Task: estimate the PBE0-D3(BJ)//ωB97X-D3(BJ) result for the gas-phase dissociative ionization e⁻ + CF3CH2CHF2 → CHF2CH2⁺ (rearranged) + CF3 + 2 e⁻ (parent molecule: 1,1,1,3,3-pentafluoropropane).
Answer: E<sub>th</sub> (thermochemical, 0 K) 11.61 eV

Task: estimate the ωB97M-V//ωB97X-D3(BJ) result for the gas-phase dissociative electron attachment e⁻ + InMe2(OSiH3) → InMe(OSiH3)⁻ + CH3 (remark: not checked against measurements).
Answer: E<sub>th</sub> (thermochemical, 0 K) 0.64 eV